{"formula": "second intermediate in the aqueous cleavage of the Si-N bond of Si(NH2)2(OH)-NHSiH3 (a cluster model of silicon nitride) by HF with H3PO4", "case": "3 further explicit waters, etchant at 1 mol/L, its parts already together, associative path; at this point: adduct", "xc": "B3LYP-D4/C-PCM", "Si–N(leaving group) distance [Å]": 1.765, "new Si–F bond length [Å]": 1.697, "angle of the new bond relative to the bond to the leaving group [°]": 95}
{"formula": "intermediate in the aqueous cleavage of the Si-N bond of Si(OH)3-NH2 (a cluster model of silicon nitride) by HCl", "case": "3 further explicit waters, etchant at 1 mol/L, its parts already together, associative path; at this point: adduct", "xc": "B3LYP-D4/C-PCM", "Si–N(leaving group) distance [Å]": 1.881, "new Si–Cl bond length [Å]": 2.434, "angle of the new bond relative to the bond to the leaving group [°]": 180}
{"formula": "second transition state in the aqueous cleavage of the Si-N bond of Si(OSiH3)3-NHSiH3 (a cluster model of silicon oxynitride) by H3PO4", "case": "3 further explicit waters, etchant at 1 mol/L, associative path; at this point: Si-N breaks", "xc": "B3LYP-D4/C-PCM", "Si–N(leaving group) distance [Å]": 2.545, "imaginary frequency (absolute value) [cm-1]": 116}
{"formula": "the third transition state in the aqueous cleavage of the Si-N bond of Si(NH2)3-N(CH3)SiH3 (a cluster model of SiCN) by F⁻", "case": "3 further explicit waters, etchant at 1 mol/L, associative path; at this point: Si-N breaks", "xc": "B3LYP-D4/C-PCM", "Si–N(leaving group) distance [Å]": 2.706, "imaginary frequency (absolute value) [cm-1]": 57}
{"formula": "first intermediate in the aqueous cleavage of the Si-N bond of Si(NH2)2F-NHSiH3 (a cluster model of silicon nitride) by acid hydrolysis with H3O⁺", "case": "3 further explicit waters, etchant at 1 mol/L, associative path; at this point: adduct", "xc": "B3LYP-D4/C-PCM", "Si–N(leaving group) distance [Å]": 1.712, "new Si–O bond length [Å]": 1.870, "angle of the new bond relative to the bond to the leaving group [°]": 90}
{"formula": "first intermediate in the aqueous cleavage of the Si-N bond of SiH(NH2)2-NHSiH3 (a cluster model of hydrogen-rich nitride or polysilazane) by H3PO4", "case": "3 further explicit waters, etchant at 1 mol/L, associative path; at this point: adduct", "xc": "B3LYP-D4/C-PCM", "Si–N(leaving group) distance [Å]": 1.732, "new Si–O bond length [Å]": 1.815, "angle of the new bond relative to the bond to the leaving group [°]": 90}
{"formula": "reactant complex of the gas-phase reaction Si(CH3)3(NHSi(CH3)3) + Si(NH2)4 → Si(CH3)3(NH2) + Si(CH3)3(NHSi(NH2)3)", "case": "singlet; second reactant: a molecular model of an amino group; surface modeled: silicon nitride", "xc": "ωB97X-D3(BJ)", "r(Si–N) for the longer of the bonds formed in the reaction [Å]": 3.86, "Si–N bond order (Mayer) for the longer of the bonds formed in the reaction": 0.00}
{"formula": "first intermediate in the aqueous cleavage of the Si-N bond of SiF3-N(SiH3)2 (a cluster model of silicon nitride) by water (helped by ethylenediamine)", "case": "3 further explicit waters, etchant at 1 mol/L, associative path; at this point: adduct", "xc": "B3LYP-D4/C-PCM", "Si–N(leaving group) distance [Å]": 1.728, "new Si–O bond length [Å]": 1.828, "angle of the new bond relative to the bond to the leaving group [°]": 92}
{"formula": "transition state 2 of the Si(NH₂)₂F-NHSiH₃ + HF₂⁻ reaction in water (Si-N cleavage, silicon nitride cluster model)", "case": "4 further explicit waters, etchant at 1 mol/L, associative path; at this point: H transfer", "xc": "B3LYP-D4/C-PCM", "Si–N(leaving group) distance [Å]": 1.734, "imaginary frequency (absolute value) [cm-1]": 424}
{"formula": "intermediate in the aqueous cleavage of the Si-N bond of Si(OH)-NH at a corner of the cage Si4(NH)6, whose other corners bear H (a cluster model of silicon nitride) by HF", "case": "3 further explicit waters, etchant at 1 mol/L, associative path; at this point: adduct", "xc": "B3LYP-D4/C-PCM", "Si–N(leaving group) distance [Å]": 2.085, "new Si–F bond length [Å]": 1.722, "angle of the new bond relative to the bond to the leaving group [°]": 175}
{"formula": "first intermediate in the aqueous cleavage of the Si-N bond of SiF3-NHSiH3 (a cluster model of silicon nitride) by HF2⁻ with NH4⁺", "case": "3 further explicit waters, etchant at 1 mol/L, its parts already together, associative path; at this point: adduct", "xc": "B3LYP-D4/C-PCM", "Si–N(leaving group) distance [Å]": 1.728}
{"formula": "fourth intermediate in the aqueous cleavage of the Si-N bond of SiF3-N(SiH3)2 (a cluster model of silicon nitride) by water (helped by ethylenediamine)", "case": "3 further explicit waters, etchant at 1 mol/L, associative path; at this point: adduct", "xc": "B3LYP-D4/C-PCM", "Si–N(leaving group) distance [Å]": 2.059}
{"formula": "the intermediate in the aqueous cleavage of the Si-N bond of Si(OSiH3)3-NHSiH3 (a cluster model of silicon oxynitride) by acid hydrolysis with H3O⁺", "case": "3 further explicit waters, etchant at 1 mol/L, associative path; at this point: adduct", "xc": "B3LYP-D4/C-PCM", "Si–N(leaving group) distance [Å]": 1.968}
{"formula": "second intermediate in the aqueous cleavage of the Si-N bond of Si(NH2)2F-NHSiH3 (a cluster model of silicon nitride) by acid hydrolysis with H3O⁺", "case": "1 further explicit water, etchant at 1 mol/L, associative path; at this point: adduct", "xc": "B3LYP-D4/C-PCM", "Si–N(leaving group) distance [Å]": 1.716, "new Si–O bond length [Å]": 1.642, "angle of the new bond relative to the bond to the leaving group [°]": 125}
{"formula": "transition state 1 of the Si(CH₃)(OH)₂-NHSiH₃ + HF₂⁻ reaction in water (Si–N scission, cluster model of SiCN)", "case": "3 further explicit waters, etchant at 1 mol/L, associative path; at this point: Si-F forms", "xc": "B3LYP-D4/C-PCM", "Si–N(leaving group) distance [Å]": 1.895, "imaginary frequency (absolute value) [cm-1]": 150, "Si-F distance (forming bond) [Å]": 2.425, "angle between the incoming and leaving groups at the reaction center [°]": 166}
{"formula": "fifth intermediate in the aqueous cleavage of the Si-N bond of Si(NH2)3-NHSi(CH3)3 (a cluster model of SiCN) by acid hydrolysis with H3O⁺", "case": "3 further explicit waters, etchant at 1 mol/L, associative path; at this point: adduct", "xc": "B3LYP-D4/C-PCM", "Si–N(leaving group) distance [Å]": 1.974, "new Si–O bond length [Å]": 1.666, "angle of the new bond relative to the bond to the leaving group [°]": 89}
{"formula": "transition state of the gas-phase reaction Si(CH3)2(N(CH3)2)2 + SiF(OH)(OSiH3)2 → Si(CH3)2(N(CH3)2)(OSiF(OSiH3)2) + HN(CH3)2", "case": "singlet path; second reactant: a molecular model of a silanol beside a fluoride; surface modeled: silica", "xc": "ωB97X-D3(BJ)", "breaking Si–N bond length [Å]": 1.92, "Mayer bond order of the scissile silicon–nitrogen bond": 0.71, "breaking H–O bond length [Å]": 1.77, "Mayer bond order of the scissile hydrogen–oxygen bond": 0.08, "Si-O distance (forming bond) [Å]": 2.30, "Mayer bond order (MBO) of the Si–O bond being formed": 0.29}
{"formula": "third transition state in the aqueous cleavage of the Si-N bond of Si(OSi(OH)3)(OH)2-NHSiH3 (a cluster model of nitride with silica on it) by F⁻", "case": "3 further explicit waters, etchant at 1 mol/L, associative path; at this point: Si-N breaks", "xc": "B3LYP-D4/C-PCM", "Si–N(leaving group) distance [Å]": 2.417, "imaginary frequency (absolute value) [cm-1]": 184}
{"formula": "gaseous Si(NMe2)(OH)3", "xc": "PBE0-D3(BJ)", "Si-N bond length (central atom to ligand) [Å]": 1.697, "Si-O bond length (central atom to ligand) [Å]": 1.644, "IAO net atomic charge on the central silicon atom [e]": 1.75, "QTAIM charge on the central Si [e]": 3.24}
{"formula": "gaseous SiH3N(C(CH3)(NCH(CH3)2))(CH(CH3)2)", "xc": "PBE0-D3(BJ)", "d(Si-N) [Å]": 1.77, "shortest silicon-hydrogen distance [Å]": 1.480, "maximum Si-H bond length [Å]": 1.50}
{"formula": "sixth transition state in the aqueous cleavage of the Si-N bond of Si(NH2)3-NHSiF3 (a cluster model of silicon nitride) by HF with H3O⁺", "case": "3 further explicit waters, etchant at 1 mol/L, its parts already together, associative path; at this point: Si-N breaks", "xc": "B3LYP-D4/C-PCM", "Si–N(leaving group) distance [Å]": 2.499, "imaginary frequency (absolute value) [cm-1]": 83}
{"formula": "the intermediate in the aqueous cleavage of the Si-N bond of Si(CH3)(OH)2-NHSiH3 (a cluster model of SiCN) by OH⁻", "case": "3 further explicit waters, etchant at 1 mol/L, associative path; at this point: adduct", "xc": "B3LYP-D4/C-PCM", "Si–N(leaving group) distance [Å]": 1.778}
{"formula": "transition state of the first step of aqueous silicon–nitrogen bond cleavage by H₂PO₄⁻ in the silicon nitride model compound Si(NHSiH₃)₃–NH₂", "case": "3 further explicit waters, etchant at 1 mol/L, associative path; at this point: Si-O forms", "xc": "B3LYP-D4/C-PCM", "Si–N(leaving group) distance [Å]": 1.856, "imaginary frequency (absolute value) [cm-1]": 76, "Si-O distance (forming bond) [Å]": 2.286, "angle between the incoming and leaving groups at the reaction center [°]": 78}
{"formula": "product complex of the gas-phase reaction Si(CH3)2(N(CH3)2)2 + Si(CH3)(OSiH3)3 → Si(CH3)3(N(CH3)2) + Si(OSiH3)3(N(CH3)2)", "case": "singlet; second reactant: a molecular model of a methyl; surface modeled: a low-k organosilicate", "xc": "ωB97X-D3(BJ)", "Si-N internuclear distance for the bond formed in going from reactants to products [Å]": 1.69, "MBO(Si–N) for the bond formed during the reaction": 1.25}